Calculations on an unsupported 5-cation-layer HfO2 (111) slab cleaved from the cubic Fm-3m phase (with 4 adsorbed H2O per face in a 44 Å² surface unit cell) with r²SCAN+rVV10 (remark: not checked against measurements) yield a total energy of the corresponding bulk phase relative to the bulk m-phase (P21/c) of 203.1 meV per cation.